According to DFT (PBEsol), tetragonal InAsO4 (I-4) (remark: doubtful) has a direction-averaged hole mass mh (harmonic mean) of 4.325 m0. At the DFT (r2SCAN) level, Ca2TlInBr5Cl (P1) (remark: doubtful) shows a direction-averaged hole mass mh (harmonic mean) of 2.828 m0. At the hybrid DFT (HSE06) level, Cu2TlAlOSe3 (P1) (remark: doubtful) shows a direction-averaged hole mass mh (harmonic mean) of 0.657 m0. According to DFT (r2SCAN), tetragonal BeZnSnSiAs4 (I-4) has a direction-averaged hole mass mh (harmonic mean) of 0.172 m0, a Γ-point frequency of the computational cell's topmost phonon branch of 483.7 cm⁻¹ and a mixing energy relative to Be2SnSiAs4 and Zn2SnSiAs4 in the I-4 structure of 19.11 meV per atom. According to DFT (r2SCAN), orthorhombic Li2ZnCl2Br2 (Cmmm) (remark: doubtful) has a direction-averaged hole mass mh (harmonic mean) of 0.869 m0. At the r2SCAN+SOC level, monoclinic ZrPt2Se5Te (Cm) shows a direction-averaged hole mass mh (harmonic mean) of 0.609 m0. At the SCAN level, rhombohedral CaBi2HfO6 (R3) (remark: doubtful) shows a direction-averaged hole mass mh (harmonic mean) of 3.726 m0. At the DFT (r2SCAN) level, CaPdO3 (P6322) (remark: doubtful) shows a direction-averaged hole mass mh (harmonic mean) of 3.090 m0. At the DFT (r2SCAN) level, CdZn3SeTe3 (R3m) shows a direction-averaged hole mass mh (harmonic mean) of 0.241 m0 and a Γ-point frequency of the computational cell's topmost phonon branch of 181.2 cm⁻¹. At the WC level, CsKPt3Se4 (Fmm2) shows a direction-averaged hole mass mh (harmonic mean) of 0.759 m0. At the WC level, Sc3RbCu2O6 (C2/m) (remark: doubtful) shows a direction-averaged hole mass mh (harmonic mean) of 2.369 m0. At the DFT (r2SCAN) level, monoclinic K3TlIn2I6 (Cm) shows a direction-averaged hole mass mh (harmonic mean) of 1.306 m0, a Γ-point frequency of the computational cell's topmost phonon branch of 111.8 cm⁻¹ and a mixing energy relative to KTlI2 and KInI2 in the R3m structure of -0.015 meV per atom. According to DFT (r2SCAN), triclinic AlInGa2S4Se2 (P1) has a direction-averaged hole mass mh (harmonic mean) of 0.941 m0, a Γ-point frequency of the computational cell's topmost phonon branch of 429.7 cm⁻¹ and a mixing energy relative to InGaS2Se and AlGaS2Se in the Cm structure of -1.952 meV per atom. At the DFT (r2SCAN) level, In2PbICl5 (P1) (remark: doubtful) shows a direction-averaged hole mass mh (harmonic mean) of 1.843 m0. At the DFT (r2SCAN) level, tetragonal SnSi4C5 (I-4m2) (remark: doubtful) shows a direction-averaged hole mass mh (harmonic mean) of 0.519 m0. According to DFT (r2SCAN), monoclinic Cd2HgAsI3 (Pm) has a direction-averaged hole mass mh (harmonic mean) of 0.672 m0. At the WC level, cubic Ba2AlNbO6 (Fm-3m) (remark: doubtful) shows a direction-averaged hole mass mh (harmonic mean) of 1.206 m0. At the DFT (LDA) level, trigonal Hf2Sn3S10 (P-3m1) shows a direction-averaged hole mass mh (harmonic mean) of 0.920 m0. At the r2SCAN+D4 level, rhombohedral BaSb2O4 (R-3m) shows a direction-averaged hole mass mh (harmonic mean) of 1.548 m0. According to rSCAN, tetragonal Rb2ZnGeS4 (I-42m) has a direction-averaged hole mass mh (harmonic mean) of 0.857 m0. At the DFT (r2SCAN) level, tetragonal LaSbO4 (I41/a) (remark: doubtful) shows a direction-averaged hole mass mh (harmonic mean) of 4.052 m0. According to TASK, GaAlSb2 (P21/m) has a direction-averaged hole mass mh (harmonic mean) of 0.194 m0. According to PBEsol+D3(BJ), Mg4SnSiO8 (I-4) (remark: doubtful) has a direction-averaged hole mass mh (harmonic mean) of 3.482 m0. At the DFT (LDA) level, monoclinic ZnBr3 (C2) shows a direction-averaged hole mass mh (harmonic mean) of 1.841 m0. According to DFT (LDA), trigonal AlGeTe3 (P-31m) has a direction-averaged hole mass mh (harmonic mean) of 0.274 m0. At the r2SCAN+D3(BJ)-ATM level, monoclinic MgCdH2O2F2 (Pm) (remark: doubtful) shows a direction-averaged hole mass mh (harmonic mean) of 1.931 m0. According to DFT (PBEsol), RbLiZrF6 (P312) (remark: doubtful) has a direction-averaged hole mass mh (harmonic mean) of 5.879 m0. At the DFT (r2SCAN) level, cubic FrRbLuInI6 (F-43m) shows a direction-averaged hole mass mh (harmonic mean) of 0.508 m0 and a Γ-point frequency of the computational cell's topmost phonon branch of 128.9 cm⁻¹. At the HISS+SOC level, CuAgCdSiS2Te2 (C2) shows a direction-averaged hole mass mh (harmonic mean) of 0.449 m0, a Γ-point frequency of the computational cell's topmost phonon branch of 485.2 cm⁻¹ and a mixing energy relative to Cu2CdSiS2Te2 and Ag2CdSiS2Te2 in the Fmm2 structure of 1.287 meV per atom. At the EV93 level, monoclinic YWN3 (Pm) shows a direction-averaged hole mass mh (harmonic mean) of 0.421 m0. At the DFT (PBEsol) level, monoclinic PbHg2MgTe2S2 (C2) (remark: doubtful) shows a direction-averaged hole mass mh (harmonic mean) of 1.653 m0. At the DFT (r2SCAN) level, CdHg2ZnS4 (Cm) shows a direction-averaged hole mass mh (harmonic mean) of 0.243 m0 and a Γ-point frequency of the computational cell's topmost phonon branch of 312.2 cm⁻¹.